At the HSE level, K3Ag5F8 in Amm2 shows a formation energy of -1.7 eV/atom.
According to rVV10, a 2D form of YHSe<sub>2</sub> in P2<sub>1</sub>/m (1L nanosheet) has a formation energy of -1.1 eV/atom.
According to GGA-PBEsol, the cesium magnesium iron hydride Cs<sub>2</sub>MgFeH<sub>6</sub> in P-3m1 has a formation energy of -0.3 eV/atom.
According to r2SCAN+SOC, Sc3GeTe2 in Fddd (remark: doubtful: it includes the strain energy of another functional's geometry) has a formation energy of -1.3 eV/atom.
According to HSE, TiVInC in P63mc (remark: doubtful: it includes the strain energy of another functional's geometry) has a formation energy of -0.6 eV/atom.
According to GGA-PBEsol, the Sr-Pd-In-Ga compound SrPdIn<sub>3</sub>Ga in Cm has a formation energy of -0.5 eV/atom.
At the GGA-PBEsol level, Au4InSb3O8 in R-3m shows a formation energy of -0.7 eV/atom.
According to WC, the V-Ru-Co-Ga compound VRuCoGa in F-43m (remark: doubtful: it includes the strain energy of another functional's geometry) has a formation energy of -0.3 eV/atom.
At the MS-PBEl level, PtNi3Ge2 in P4mm (remark: doubtful: it includes the strain energy of another functional's geometry) shows a formation energy of -0.4 eV/atom.
According to HSE, Al6P5Sb in P3m1 has a formation energy of -0.6 eV/atom.
At the vdW-DF-C09 level, the Mg-La-Y-Ir compound Mg<sub>3</sub>LaY<sub>2</sub>Ir<sub>3</sub> in Amm2 (remark: doubtful: it includes the strain energy of another functional's geometry) shows a formation energy of -0.6 eV/atom.
At the r2SCAN+D4 level, Zn<sub>2</sub>SeTe in Cm (remark: doubtful: it includes the strain energy of another functional's geometry) shows a formation energy of -0.7 eV/atom.
According to HSE, the zirconium titanium arsenide Zr<sub>3</sub>Ti<sub>4</sub>As<sub>4</sub> in Immm has a formation energy of -1.1 eV/atom.
According to r²SCAN, RbCdInIBr<sub>5</sub> in P1 has a formation energy of -1.3 eV/atom.
According to MS-PBEl, the Co-Cu compound CoCu in R-3m (remark: doubtful: it includes the strain energy of another functional's geometry) has a formation energy of 0.0 eV/atom.
According to r2SCAN+rVV10, VHf<sub>2</sub>Se<sub>2</sub>S<sub>4</sub> in C2/m has a formation energy of -1.5 eV/atom.